{"formula": "C₂₀H₁₀N₂", "sg": "P-1", "case": "under 4.5 GPa", "xc": "HSE06+D3(BJ)", "mean electron effective mass [electron masses]": 1.95}
{"formula": "LaZn2GeC", "sg": "Cmcm", "case": "-0.8% biaxial strain in the (001) plane", "xc": "r2SCAN meta-GGA", "lattice constant a [Å]": 3.918, "lattice constant b [Å]": 12.07, "lattice constant c [Å]": 7.347, "density [g/cm³]": 6.775, "mean distance to the nearest neighbour [Å]": 2.238, "shortest distance from C to its first shell of neighbours [Å]": 1.962}
{"formula": "tantalum osmium silver oxide (TaOsAgO₆)", "sg": "P312", "case": "+1% (0001) biaxial strain", "xc": "OFR2", "net magnetic moment [μB per atom]": 0.22}
{"formula": "MgAg2ZrSe4", "sg": "I-4", "xc": "r2SCAN meta-GGA", "volume [Å³ per atom]": 27.4}
{"formula": "Ba2BiTaO6", "sg": "R-3", "case": "-1.6% uniaxial strain along [11-20]", "xc": "DFT (PBEsol)", "remark": "doubtful: the cells may differ in a second way, such as a distortion that only some of them made, so their differences needn't come from the stated change", "lattice constant c [Å]": 14.74, "density [g/cm³]": 8.139, "mean distance to the nearest neighbour [Å]": 2.161, "shortest distance from Ta to its first shell of neighbours [Å]": 1.995, "longest distance from Ta to its first shell of neighbours [Å]": 1.997, "mean transverse strain [%]": 0.727}
{"formula": "C13H17F2N5O2Pt", "sg": "P-1", "xc": "BEEF-vdW", "remark": "doubtful", "hole mass (harmonic mean over directions) [m_e]": 1.036}
{"formula": "MgCd4Zn2Te7", "sg": "Imm2", "case": "+2% uniaxial strain along [100], other dimensions held", "xc": "DFT (PBEsol)", "mean electron effective mass [electron masses]": 0.08}
{"formula": "uranium iridium antimonide (UIrSb)", "sg": "F-43m", "xc": "HSE06 hybrid DFT", "volume [Å³ per atom]": 23.4}